First-principles data

| Compound | System | Functional | Remark | log10 of the ZPE-corrected forward rate constant in s⁻¹ at 125 °C | log10 of the ZPE-corrected forward rate constant in s⁻¹ at 400 °C | Decadic logarithm of the ZPVE-corrected rate constant of the reverse reaction in s⁻¹ at 125 °C | Decadic logarithm of the ZPVE-corrected rate constant of the reverse reaction in s⁻¹ at 400 °C |
|---|---|---|---|---|---|---|---|
| Si dangling-bond defect of the Si_2O≡Si type near the interface of SiO2 on Si(001) | 1.2 Å into the Si from interface 1, total charge 0, reaction: Si-H + H′2 → Si-H′ + HH′ | HSE06 + transition-state theory with a kT/h prefactor | one path at one site in one model; this method missed its lab check | -13.9 | -2.7 | -5.7 | 2.1 |
| Si dangling bond backed by two C and one N near the nitrided SiO₂/4H-SiC(11-20) interface | 0.6 Å into the 4H-SiC from interface 1, total charge 0, reaction: Si-H + NH3 → Si-NH2 + H2 | r2SCAN+rVV10 + transition-state theory with a kT/h prefactor | one path at one site in one model; a lower spin state wasn't relaxed; not checked against measurements | -30.4 | -12.5 | -41.7 | -19.2 |